Simulation summary

As measured, LaFe4Sb12 (Im-3) has a bulk modulus of 89 GPa (skutterudite, 298 K, 99% dense).
Task: estimate the PBE0 result for LaFe4Sb12 [Im-3].
Answer: compression modulus 65 GPa